SiH2I2 adsorbed on Ni/Si-terminated NiSi(010) (axes b < a < c) was studied in rev-vdW-DF2 (remark: an adsorbate has partly split; some starts fell apart, so it may be short-lived), where its ΔE_ZPE upon adsorption equals 0 eV, its sum of net atomic Bader charges over the adsorbate equals -0.50 e, its ΔΦ upon adsorption (1 adsorbate per 1.16 nm²) equals -0.22 eV and its wavenumber of the stiffest harmonic adsorbate mode equals 2174 cm^-1. the CHCCCH adsorbate on Rh(100) was studied in rev-vdW-DF2, where its ΔE_ZPE upon adsorption equals 0.03 eV, its sum of net atomic Bader charges over the adsorbate equals -0.54 e, its ΔΦ upon adsorption (1 adsorbate per 1.16 nm²) equals -0.40 eV and its wavenumber of the stiffest harmonic adsorbate mode equals 3000 cm^-1.